1. NbRhCu4 in F-43m: SevenNet-l3i5 (machine-learned potential) lowest zone-center optical phonon frequency (negative if imaginary) 81.22 cm⁻¹
2. Ir2Pb5 in C2/c: PBEsol lowest zone-center optical phonon frequency (negative if imaginary) 34.15 cm⁻¹